Simulation summary

| Crystal | Space group | Case | Theory | Nearest O–Ta separation [Å] | Nearest O–C separation [Å] |
|---|---|---|---|---|---|
| Ta2C | P-3m1 | interstitial O, another low site, O next to 6 Ta and 2 C, 2.17 Å from the nearest ideal Ta site | DFT-r2SCAN | 2.18 | 2.58 |